## InGaZnO4 in the amorphous state, O atom (bonded to 3 In; to 3 In and 1 Ga without the defect; 3.06 Å from the defect) at an O vacancy (charge +2; the missing O was bonded to 1 In, 1 Ga and 1 Zn; nearest metals Ga at 2.3 Å, In at 2.5 Å, Zn at 2.7 Å, Ga at 2.7 Å and Ga at 3.2 Å)
HSE06 on r²SCAN geometries results
remark: such values missed their lab check; a learned potential made the glass
nuclear quadrupole coupling constant C_Q of ¹⁷O: 3.79 MHz

## one iridium atom on a free-standing graphene sheet with a double-vacancy defect
RPBE on r²SCAN+rVV10 geometries results
remark: the same calculation in r2SCAN+rVV10 missed its lab check
E_ads at the most favorable site, referenced to the isolated atom, positive for binding: 7.09 eV
energy at the penetration transition state, referenced to the free atom: -6.13 eV
energy relative to an adatom on the pristine sheet at its deepest site: -6.44 eV
ΔETS for passing through the sheet (ref. adatom on pristine sheet): -5.48 eV

## (101) face of alpha-cristobalite SiO2 carrying 4.9 hydroxyls per square nanometre as single silanols, O atom (in a molecule with no bond to the surface; bonded to C; accepting 2 H bonds from O) of intact adsorbed acetic acid, θ = 0.61 nm⁻²
HSE06 ΔSCF on r²SCAN+rVV10 geometries results
remark: not checked against measurements
O 1s CLS vs. C-bonded O in gas-phase AcOH: 0.09 eV

## (001)-oriented silicon with a chemisorbed hydrogen adlayer (2×1 reconstruction), reaction Si2Cl6(g) + H* → SiCl3* + SiHCl3(g) (exchange with a surface group; the two bonds swap partners) at a surface Ge atom next to Si, A_cell = 2.36 nm²
r²SCAN+rVV10 results
length of the new silicon–germanium bond in the reaction product: 2.37 Å

## gaseous ScCl2(OEt), name: dichloro(ethoxo)scandium
CCSD(T)//ωB97X-D3(BJ) results
remark: not checked against measurements
ionization energy without geometry relaxation: 10.87 eV
adiabatic ionisation potential (AIP): 10.07 eV
E(neutral) − E(anion) with both at the neutral equilibrium geometry: 0.90 eV
AEA: 1.10 eV
negative-ion vertical detachment energy: 1.36 eV

## initially bare monoclinic HfO2(-111), after replacing 3.1 O per nm² by 2 Br each, 1.31 nm² cell
r²SCAN+rVV10 results
vacuum-level shift ΔE_vac from the unmodified surface, with the slab-interior potential as reference: 1.12 eV

## anatase-phase TiO2/SiO2 superlattice with (100) interfaces, 1 and 1 cation planes in turn, stress-free, space group P21/m, the ideal anatase cell's axes, single domain at 0 K and fixed strain
r²SCAN+rVV10 with PBEsol's Born charges and ε∞ results
remark: this method missed its lab check
out-of-plane dielectric constant between fields of ±1 MV/cm: 15.3
induced polarization perpendicular to the layers at E = 1 MV/cm: 1.26 μC/cm²
stored energy density at an out-of-plane field of 1 MV/cm: 0.63 J/cm³

## Mo1 Pt2 (Immm), r2SCAN-optimized geometry with lattice parameters a < b < c
DFT-PBEsol results
remark: the lattice has imaginary phonons at 295 K in one or more functionals
(ρ₀λ)_a, constant mean free path: 5.03 ×10⁻¹⁶ Ω m²
product of bulk resistivity and electron mean free path for current along b, with constant mean free path: 10.8 ×10⁻¹⁶ Ω m²
c-axis ρ₀λ figure of merit in the constant-mean-free-path approximation: 14.9 ×10⁻¹⁶ Ω m²
product of bulk resistivity and electron mean free path ρ0λ (constant λ, conductivity averaged over directions): 8.36 ×10⁻¹⁶ Ω m²

## H2O on unpassivated, bare Cu(110), 0.93 intact molecules per nm²
rev-vdW-DF2 results
shortest bond length between an O atom of the adsorbate and an Cu atom of the surface: 2.16 Å

## molybdenum (Im-3m), stretched equally in all directions within (100), thickness unconstrained
DFT-PBEsol results
average in-plane true stress at 10% biaxial strain: 26.1 GPa

## an O vacancy with added N near the interface of amorphous HfO2 on amorphous InGaZn4O7, 2.7 Å into the amorphous InGaZn4O7 from interface 1
HISS results
remark: one site in one model; the glass itself may hold the carrier; the same calculation in HSE06 missed its lab check
trap energy ET − EV for the 0/-1 transition, with respect to the a-InGaZn4O7 valence band: 2.60 eV

## BH3 on unpassivated, bare Rh(111), 1.01 intact molecules per nm²
RPBE results
remark: the same calculation in r2SCAN+rVV10 missed its lab check
adsorption energy referenced to half a gas-phase B2H6 molecule: -1.16 eV

## product complex of the gas-phase silylation Cu(hfac)(vtms) + SiH4 → Cu(SiH3)(vtms) + Hhfac, singlet; Hhfac: hexafluoroacetylacetone (enol), hfac: hexafluoroacetylacetonate, vtms: vinyltrimethylsilane, SiC5H12
r²SCAN-D4//ωB97X-D3(BJ) results
remark: not checked against measurements
ΔH(298 K) relative to separated reactants: 126.5 kJ mol⁻¹

## bare Ru(0001), reaction Ru(tmm)(CO)3 → Ru(tmm)(CO)2* + CO* (Ru(tmm)(CO)3 = tricarbonyl(trimethylenemethane)ruthenium) at a full inhibitor layer of HCOOH (bound by HCOOH → CHO2* + ½ H2; 7.6 per nm²), less one molecule per cell,, 1.57 nm² cell
r²SCAN+rVV10 results
remark: not checked against measurements; the inhibitors move aside, over an unknown barrier
reaction energy from the separated reactants to the adsorbed products: -0.49 eV

## non-crystalline In–Ga–Zn oxide with [In]:[Ga]:[Zn] = 10:1:1, O atom (bonded to 4 In at 2.13 to 2.39 Å), quenched, defect-free, sample ID 4
DFT (r2SCAN) results
remark: such values missed their lab check; a learned potential made the glass
nuclear quadrupole coupling constant C_Q of ¹⁷O: 1.14 MHz
electric field gradient asymmetry parameter: 0.83

## diamond cubic Si (Fd-3m), interstitial Cd, net spin 1 μB at charge +1 and 0 μB at charge 0, in a metastable form at charge +1
hybrid DFT (HSE06) results
remark: one charge is never the lowest (negative U); such energies were too low in their lab check
vertical luminescence energy for conduction-band electron capture, initial defect charge +1: 0.55 eV
E_opt (vertical), hole photoionization to the valence band from charge +1: 0.59 eV

## gas-phase ion-pair dissociation e⁻ + IrOF → IrF⁺ + O⁻ + e⁻
ωB97M-V//ωB97X-D3(BJ) results
remark: not checked against measurements; unsure, as CCSD(T) disagrees; includes a large, rough spin-orbit shift
thermochemical threshold at 0 K: 13.37 eV

## C (Fd-3m), interstitial Mo, neutral
DFT (r2SCAN) results
smallest eigenvalue of the on-site force-constant matrix of Mo: 60.3 eV/Å²
intermediate principal on-site spring constant k_mid of molybdenum: 69.1 eV/Å²
on-site IFC of Mo (stiffest axis): 79.1 eV/Å²

## aluminum nitride (P6_3mc), hexagonal wurtzite, uniaxial [0001] tension superimposed on a constant hydrostatic tensile preload of 2 GPa, other stresses relaxed, stress and strain zeroed after preloading
HSE06 on r²SCAN geometries results
remark: not checked against measurements
ideal tensile strength (ITS) estimate at the critical strain from r2SCAN: 40.1 GPa

## amorphous Si3N4 with 4.3×10¹⁴ cm⁻² NH2 and 4.3×10¹⁴ cm⁻² NH, reaction Ru(dmbd)(CO)3 → RuC9H10O3(NH2)* (in which the surface's Si-N bond parts, with what it took from the surface in brackets; Ru(dmbd)(CO)3 = tricarbonyl(2,3-dimethylbutadiene)ruthenium) at a full inhibitor layer of butanal (bound by butanal → C4H8O*; 0.9 per nm²), in-plane cell area 1.16 nm²
r²SCAN+rVV10 results
remark: not checked against measurements; its edge-sharing tetrahedra may be unusually reactive; one patch of a glass that a learned potential made; the slab has a lower form
ETS relative to the separated reactants: 0.57 eV
activation energy Ea referenced to the adsorbed state: 1.36 eV
ΔETS, inhibited minus uninhibited surface, each at its best site: -0.42 eV
reaction energy from the separated reactants to the adsorbed products: 0.07 eV

## gas-phase ion-pair formation e⁻ + NiCl2(NCMe) → NiCl(NCMe)⁺ + Cl⁻ + e⁻, NCMe: acetonitrile
ωB97M-V//ωB97X-D3(BJ) results
remark: not checked against measurements
thermochemical threshold at 0 K: 7.09 eV

## non-crystalline In–Ga–Zn oxide with [In]:[Ga]:[Zn] = 1:1:4, Zn atom (bonded to 4 O at 1.92 to 2.05 Å), quenched, defect-free, sample ID 3
r²SCAN with semicore states results
remark: such values missed their lab check; a learned potential made the glass
C_Q(⁶⁷Zn): 16.1 MHz

## boron nitride (F-43m), vacant N lattice site, q = +1, defect density 1×10²⁰ cm⁻³, without phonon-carrier scattering
PBEsol (partly with r²SCAN force constants) + T-matrix and Boltzmann transport results
remark: the same calculation in r2SCAN missed its lab check on dopants that give free carriers; the defect's scattering is probably a little low; from a small supercell, whose images affect the defect strongly; a lower structure may have been missed; this charge state may not be the stable one
lattice thermal conductivity κL at 200 K: 810 W m-1 K-1
lattice thermal conductivity κL at 400 K: 328 W m-1 K-1
lattice thermal conductivity κL at 600 K: 260 W m-1 K-1

## gaseous Ti(NMe2)(OH)3, name: (dimethylamido)trihydroxotitanium
binary-encounter-Bethe (BEB) theory on Hartree-Fock orbitals with an ωB97M-V threshold results
remark: not checked against measurements; Hartree-Fock's electronic state may differ from DFT's
peak electron-impact TICS: 16.0 Å²
electron energy at the ionization cross section maximum: 86 eV